Simulation summary

Formula, Symmetry, Case, Method, Remark, Result, expt.
Ti3AlSi2, P63/mmc, -, PET-MAD-S 1.6 (machine-learned potential), -, c44 105.7 GPa, -
Co2ReGa, Fm-3m, -, DFT (LDA), doubtful, heat of formation 0.08 eV/atom, -
KLaTi2O6, Amm2, -, GW (G0W0 from PBE), -, calculated minimum direct band gap 3.898 eV, -
wurtzite CdS, P63mc, at 2 GPa, DFT-PBE, -, calculated Eg 1.19 eV, "CdS (hexagonal, P63mc) at ambient pressure: band gap 2.42 eV"
ReO3-type WO3, -, "+2% [001] uniaxial strain, lateral dimensions fixed", DFT-PBEsol, -, nearest-neighbor distance averaged over all atoms 1.914 Å; shortest bond length from W to its first coordination sphere 1.904 Å; longest W bond length in the first coordination shell 1.942 Å, -
GaAl3In2N6, P3m1, -, DFT-PBE, -, crystal density 5.120 g/cm^3; nearest-neighbor distance averaged over all atoms 1.952 Å; length of lattice vector a 3.282 Å; lattice constant c 16.15 Å; mean first-shell distance ⟨R⟩ for the In site 2.098 Å, -
PbSiCO, P3m1, -, LAK, -, N(E) within ~0.2 eV of EF 0.363 states/eV per atom, -
Al4P2AsSb, Cm, "+3% [010] uniaxial strain, lateral dimensions fixed", DFT-PBE, -, hole eff. mass (directional harmonic avg.) 0.240 m0; elastic strain energy 7.926 meV per atom; uniaxial stress (tension positive) 3.534 GPa, -